barium copper arsenide (BaCu2As2) (No. 139)
functional: r2SCAN+rVV10, from the Fermi surface
direction-averaged plasma frequency: 4.23 eV

chalcopyrite BeSnP2, temperature: 300, bands: hse06, carriers: holes, doping: 19
functional: strained cells' stresses (r2SCAN)
longitudinal elastic constant supplied to AMSET: 153 GPa